Calculated properties

crystal; symmetry; theory; cell parameter a [angstrom]; unit cell dimension b [angstrom]; lattice parameter c [angstrom]; mass density [g/cm³]; mean nearest-neighbour (NN) spacing [angstrom]; average distance between S and its 3 nearest neighbours [angstrom]
ZrPbS3; Cm, #8; rev-vdW-DF2; 6.473; 3.738; 10.42; 5.316; 2.613; 2.613